{"compound": "VBrCl2", "space_group": "C2/c", "method": "r2SCAN+U", "density [g/cm³]": 3.29, "energy above competing phases [meV/atom]": 5}
{"compound": "UPdSn", "space_group": "P63mc", "method": "DFT-r2SCAN", "density [g/cm³]": 11.15, "energy above competing phases [meV/atom]": -63, "cohesive energy [eV/atom]": 4.82, "states at Fermi level [per eV per atom]": 0.45}